{"compound": "amorphous gallium-zinc oxide (5:1 Ga:Zn)", "system": "Ga atom (neighbours O at 1.80, 1.84, 1.89 and 1.91 Å; nearest metal Ga at 2.88 Å; 3.98 Å from the defect) at interstitial H (charge 0; as H on metal; nearest metals Zn at 1.9 Å, Ga at 1.9 Å, Ga at 2.2 Å, Ga at 2.9 Å and Zn at 2.9 Å)", "method": "r²SCAN", "remark": "a learned potential made the glass; this method's Ga and In couplings were 30 to 70% too small in two measured radicals; the isotropic part lacks core polarization; this form is never the stable one in HSE06", "A_iso(⁶⁹Ga) [MHz]": 36.6, "principal ⁶⁹Ga hyperfine coupling constant of smallest magnitude [MHz]": 31.6, "⁶⁹Ga HFC tensor principal value of intermediate magnitude [MHz]": 32.0, "largest-magnitude principal component of the gallium-69 hyperfine interaction [MHz]": 46.3}
{"compound": "amorphous gallium-zinc oxide (1:1 Ga:Zn)", "system": "Ga atom (neighbours O at 1.81, 1.81, 1.84 and 1.92 Å; nearest metal Zn at 2.90 Å; 3.27 Å from the defect) at an O vacancy (charge +1; the missing O was bonded to 1 Ga and 2 Zn; nearest metals Ga at 1.6 Å, Zn at 1.6 Å, Zn at 2.5 Å, Ga at 3.3 Å and Ga at 3.3 Å)", "method": "LAK on r2SCAN geometries", "remark": "not checked against measurements; a learned potential made the glass; the isotropic part lacks core polarization; this form is never the stable one in HSE06", "A_iso(⁶⁹Ga) [MHz]": 29.2, "principal ⁶⁹Ga hyperfine coupling constant of smallest magnitude [MHz]": 26.0, "⁶⁹Ga HFC tensor principal value of intermediate magnitude [MHz]": 26.6, "largest-magnitude principal component of the gallium-69 hyperfine interaction [MHz]": 35.0}